DFT (r2SCAN) predicts that the (N_C–O_C) defect complex in 4H-SiC (hexagonal and quasi-cubic C sites, net spin 1 μB at charge 0 and 0 μB at charge -1, metastable configuration at charge 0) (remark: one charge is never the lowest (negative U); it has rearranged away from the named sites; such values missed their lab check) has a relaxation energy in charge state 0, from the equilibrium geometry of charge state -1 of 0.69 eV.
hybrid DFT (HSE06) gives the (H_i–O_i) defect complex in zinc-blende Si0.5Ge0.5 (alloy with ordered site occupancy, spin-only moment 0 μ_B at charge state +1, 1 μ_B at charge state 0, higher-energy metastable configuration at charge state +1) (remark: one charge is never the lowest (negative U); such values missed their lab check) a relaxation energy in charge state +1, from the equilibrium geometry of charge state 0 of 0.36 eV, a S_HR in charge state +1, from the geometry of charge state 0 of 19, an accepting-mode phonon energy ħΩ for charge state +1, along the +1/0 configuration coordinate of 19 meV, a relaxation energy in charge state 0, from the equilibrium geometry of charge state +1 of 0.48 eV, a S_HR in charge state 0, from the geometry of charge state +1 of 26 and an accepting-mode phonon energy ħΩ for charge state 0, along the +1/0 configuration coordinate of 19 meV.
HISS predicts that the point defect Fe_Ge in argutite (GeO2) (spin magnetic moments of 4 and 5 μB in charge states 0 and -1, respectively, metastable in charge state 0) (remark: such values missed their lab check) has a relaxation energy in charge state 0, from the equilibrium geometry of charge state -1 of 1.03 eV, a S_HR in charge state 0, from the geometry of charge state -1 of 15, an accepting-mode phonon energy ħΩ for charge state 0, along the 0/-1 configuration coordinate of 62 meV, a relaxation energy in charge state -1, from the equilibrium geometry of charge state 0 of 1.24 eV, a S_HR in charge state -1, from the geometry of charge state 0 of 17 and an accepting-mode phonon energy ħΩ for charge state -1, along the 0/-1 configuration coordinate of 66 meV.
DFT (r2SCAN) gives the (Au_Si–Bi_Si) defect complex in c-Si (spin magnetic moments of 3 and 2 μB in charge states +1 and 0, respectively, metastable in charge state 0) (remark: the spin is unsure; a lower electronic state was found; such values missed their lab check) a relaxation energy in charge state +1, from the equilibrium geometry of charge state 0 of 0.08 eV, a S_HR in charge state +1, from the geometry of charge state 0 of 6.7, an accepting-mode phonon energy ħΩ for charge state +1, along the +1/0 configuration coordinate of 11 meV, a relaxation energy in charge state 0, from the equilibrium geometry of charge state +1 of 0.07 eV, a S_HR in charge state 0, from the geometry of charge state +1 of 6.6 and an accepting-mode phonon energy ħΩ for charge state 0, along the +1/0 configuration coordinate of 11 meV.
DD-r2SCAN gives the point defect Si_Hf in ordered Hf0.5Zr0.5O2 in No. 7 (spin magnetic moments of 0 and 1 μB in charge states 0 and -1, respectively, metastable in charge state -1) (remark: it has rearranged away from the named sites; from an extrapolated curve; such values missed their lab check) a relaxation energy in charge state -1, from the equilibrium geometry of charge state 0 of 0.89 eV and a S_HR in charge state -1, from the geometry of charge state 0 of 20.
hybrid DFT (HSE06) predicts that the (Li_Zn–Sn_In) defect complex in InGaZnO4 in No. 10 (cation-ordered structure, In site coordinated by 6 O, average distance 2.19 Å, total magnetic moment 1 μB for q = +1 and 0 μB for q = 0, metastable configuration for q = +1) (remark: the pair isn't bound at some charges; from an extrapolated curve; such values missed their lab check) has a relaxation energy in charge state +1, from the equilibrium geometry of charge state 0 of 0.88 eV and a S_HR in charge state +1, from the geometry of charge state 0 of 26.
DFT (r2SCAN) gives P on Ge's site next to P on Ge's site in diamond-cubic Ge in Fd-3m (net spin 0 μB at charge +2 and 1 μB at charge +1) (remark: the pair isn't bound at some charges; one charge would lose its carrier to a band; such values missed their lab check) a relaxation energy in charge state +2, from the equilibrium geometry of charge state +1 of 0.33 eV, a S_HR in charge state +2, from the geometry of charge state +1 of 17, an accepting-mode phonon energy ħΩ for charge state +2, along the +2/+1 configuration coordinate of 20 meV and an accepting-mode phonon energy ħΩ for charge state +1, along the +2/+1 configuration coordinate of 15 meV.
DFT (r2SCAN) predicts that the (Fe_Ga–In_Ga) defect complex in α-GaN (M_tot = 4 μ_B at q = +1, M_tot = 5 μ_B at q = 0) (remark: from an extrapolated curve; such values missed their lab check) has a relaxation energy in charge state +1, from the equilibrium geometry of charge state 0 of 0.29 eV and a S_HR in charge state +1, from the geometry of charge state 0 of 5.6.
DD-r2SCAN predicts that the point defect C_Al in wurtzite AlN (M_tot = 0 μ_B at q = +1, M_tot = 1 μ_B at q = 0) (remark: from an extrapolated curve; such values missed their lab check) has a relaxation energy in charge state 0, from the equilibrium geometry of charge state +1 of 2.89 eV.
hybrid DFT (HSE06) predicts that the (V_Si–H_i) defect complex in quartz (SiO2) in No. 154 (M_tot = 2 μ_B at q = +1, M_tot = 1 μ_B at q = 0) (remark: such values missed their lab check) has a relaxation energy in charge state 0, from the equilibrium geometry of charge state +1 of 4.24 eV.
HISS predicts that the (Na_Zn–V_O) defect complex in wurtzite ZnO (M_tot = 0 μ_B at q = +1, M_tot = 1 μ_B at q = 0) (remark: one charge is never the lowest (negative U); from an extrapolated curve; such values missed their lab check) has a relaxation energy in charge state 0, from the equilibrium geometry of charge state +1 of 1.17 eV and a S_HR in charge state 0, from the geometry of charge state +1 of 61.
DD-r2SCAN gives the point defect Ir_Sn in rutile SnO2 (M_tot = 1 μ_B at q = +2, M_tot = 2 μ_B at q = +1) (remark: such values missed their lab check) a relaxation energy in charge state +2, from the equilibrium geometry of charge state +1 of 0.71 eV, a S_HR in charge state +2, from the geometry of charge state +1 of 14, an accepting-mode phonon energy ħΩ for charge state +2, along the +2/+1 configuration coordinate of 40 meV, a relaxation energy in charge state +1, from the equilibrium geometry of charge state +2 of 0.78 eV, a S_HR in charge state +1, from the geometry of charge state +2 of 15 and an accepting-mode phonon energy ħΩ for charge state +1, along the +2/+1 configuration coordinate of 44 meV.
hybrid DFT (HSE06) predicts that the (Ge_Si–H_i) defect complex in beta-Si3N4 (M_tot = 0 μ_B at q = +1, M_tot = 1 μ_B at q = 0) (remark: it has rearranged away from the named sites; one charge is never the lowest (negative U); such values missed their lab check) has a relaxation energy in charge state +1, from the equilibrium geometry of charge state 0 of 3.22 eV.
DD-r2SCAN gives the point defect C_La in A-La2O3 (M_tot = 0 μ_B at q = +1, M_tot = 1 μ_B at q = 0) (remark: one charge is never the lowest (negative U); such values missed their lab check) a relaxation energy in charge state +1, from the equilibrium geometry of charge state 0 of 1.14 eV, a S_HR in charge state +1, from the geometry of charge state 0 of 38, an accepting-mode phonon energy ħΩ for charge state +1, along the +1/0 configuration coordinate of 25 meV and an accepting-mode phonon energy ħΩ for charge state 0, along the +1/0 configuration coordinate of 25 meV.
hybrid DFT (HSE06) gives the point defect N_O in alpha-Al2O3 in No. 167 (M_tot = 1 μ_B at q = +2, M_tot = 0 μ_B at q = +1) (remark: the spin is unsure; such values missed their lab check) a relaxation energy in charge state +2, from the equilibrium geometry of charge state +1 of 1.62 eV, a S_HR in charge state +2, from the geometry of charge state +1 of 23, an accepting-mode phonon energy ħΩ for charge state +2, along the +2/+1 configuration coordinate of 63 meV, a relaxation energy in charge state +1, from the equilibrium geometry of charge state +2 of 1.83 eV, a S_HR in charge state +1, from the geometry of charge state +2 of 26 and an accepting-mode phonon energy ħΩ for charge state +1, along the +2/+1 configuration coordinate of 63 meV.
DD-r2SCAN predicts that the point defect Au_Zr in baddeleyite (ZrO2) (spin magnetic moments of 1 and 0 μB in charge states -2 and -3, respectively, metastable in charge state -2) (remark: it has rearranged away from the named sites; such values missed their lab check) has a relaxation energy in charge state -2, from the equilibrium geometry of charge state -3 of 1.72 eV and a relaxation energy in charge state -3, from the equilibrium geometry of charge state -2 of 1.72 eV.
DD-r2SCAN gives N on O's site in cubic Y2O3 in Ia-3 (net spin 0 μB at charge +1 and 1 μB at charge 0) (remark: one charge is never the lowest (negative U); the spin is unsure; a lower electronic state was found; such values missed their lab check) a relaxation energy in charge state +1, from the equilibrium geometry of charge state 0 of 2.13 eV and a relaxation energy in charge state 0, from the equilibrium geometry of charge state +1 of 4.66 eV.
hybrid DFT (HSE06) gives Zn on Ti's site in anatase TiO2 in I41/amd (net spin 2 μB at charge +2 and 1 μB at charge +1) (remark: the same atoms are lower as another defect; such values missed their lab check) a relaxation energy in charge state +2, from the equilibrium geometry of charge state +1 of 0.80 eV, a S_HR in charge state +2, from the geometry of charge state +1 of 17, an accepting-mode phonon energy ħΩ for charge state +2, along the +2/+1 configuration coordinate of 40 meV, a relaxation energy in charge state +1, from the equilibrium geometry of charge state +2 of 1.44 eV, a S_HR in charge state +1, from the geometry of charge state +2 of 28 and an accepting-mode phonon energy ħΩ for charge state +1, along the +2/+1 configuration coordinate of 47 meV.
HISS predicts that the point defect Ge_P in zinc-blende InP (M_tot = 1 μ_B at q = 0, M_tot = 0 μ_B at q = -1) (remark: from an extrapolated curve; such values missed their lab check) has a relaxation energy in charge state 0, from the equilibrium geometry of charge state -1 of 0.21 eV and a S_HR in charge state 0, from the geometry of charge state -1 of 13.
DFT (r2SCAN) gives the (Ti_Ga–V_O) defect complex in beta-Ga2O3 in No. 12 (CN(Ga site) = 6 O at 2.00 Å on average, CN(O site) = 3 Ga at 1.87 Å on average, total moment 1 μ_B in the +2 charge state and 0 μ_B in the +1 charge state, using the metastable structure of the +2 charge state) (remark: one charge is never the lowest (negative U); the pair isn't bound at some charges; such values missed their lab check) a relaxation energy in charge state +2, from the equilibrium geometry of charge state +1 of 1.09 eV, a S_HR in charge state +2, from the geometry of charge state +1 of 38, an accepting-mode phonon energy ħΩ for charge state +2, along the +2/+1 configuration coordinate of 23 meV, a relaxation energy in charge state +1, from the equilibrium geometry of charge state +2 of 1.28 eV, a S_HR in charge state +1, from the geometry of charge state +2 of 37 and an accepting-mode phonon energy ħΩ for charge state +1, along the +2/+1 configuration coordinate of 29 meV.
DD-r2SCAN gives B on Be's site in wurtzite BeO in P63mc (net spin 1 μB at charge -2 and 0 μB at charge -3, in a metastable form at charge -3) (remark: it has rearranged away from the named sites; one charge is never the lowest (negative U); such values missed their lab check) a relaxation energy in charge state -2, from the equilibrium geometry of charge state -3 of 2.48 eV, a S_HR in charge state -2, from the geometry of charge state -3 of 41, an accepting-mode phonon energy ħΩ for charge state -2, along the -2/-3 configuration coordinate of 55 meV, a relaxation energy in charge state -3, from the equilibrium geometry of charge state -2 of 2.02 eV, a S_HR in charge state -3, from the geometry of charge state -2 of 36 and an accepting-mode phonon energy ħΩ for charge state -3, along the -2/-3 configuration coordinate of 49 meV.
DFT (r2SCAN) gives the (La_Hf–Cu_i) defect complex in monoclinic HfO2 in No. 14 (M_tot = 1 μ_B at q = -1, M_tot = 0 μ_B at q = -2) (remark: one charge is never the lowest (negative U); such values missed their lab check) a relaxation energy in charge state -1, from the equilibrium geometry of charge state -2 of 0.96 eV, a S_HR in charge state -1, from the geometry of charge state -2 of 29, an accepting-mode phonon energy ħΩ for charge state -1, along the -1/-2 configuration coordinate of 27 meV, a relaxation energy in charge state -2, from the equilibrium geometry of charge state -1 of 0.88 eV, a S_HR in charge state -2, from the geometry of charge state -1 of 24 and an accepting-mode phonon energy ħΩ for charge state -2, along the -1/-2 configuration coordinate of 29 meV.
DFT (r2SCAN) gives interstitial H in zinc-blende GaP in F-43m (net spin 0 μB at charge +1 and 1 μB at charge 0, in a metastable form at charge +1) (remark: one charge is never the lowest (negative U); such values missed their lab check) a relaxation energy in charge state +1, from the equilibrium geometry of charge state 0 of 0.34 eV, a S_HR in charge state +1, from the geometry of charge state 0 of 20, an accepting-mode phonon energy ħΩ for charge state +1, along the +1/0 configuration coordinate of 16 meV, a relaxation energy in charge state 0, from the equilibrium geometry of charge state +1 of 0.36 eV, a S_HR in charge state 0, from the geometry of charge state +1 of 20 and an accepting-mode phonon energy ħΩ for charge state 0, along the +1/0 configuration coordinate of 17 meV.
DFT (r2SCAN) gives the point defect V_B in BN in No. 216 (M_tot = 3 μ_B at q = 0, M_tot = 2 μ_B at q = -1) (remark: such values missed their lab check) a relaxation energy in charge state 0, from the equilibrium geometry of charge state -1 of 0.42 eV, a S_HR in charge state 0, from the geometry of charge state -1 of 3.5, an accepting-mode phonon energy ħΩ for charge state 0, along the 0/-1 configuration coordinate of 104 meV, a relaxation energy in charge state -1, from the equilibrium geometry of charge state 0 of 0.37 eV, a S_HR in charge state -1, from the geometry of charge state 0 of 2.9 and an accepting-mode phonon energy ħΩ for charge state -1, along the 0/-1 configuration coordinate of 110 meV.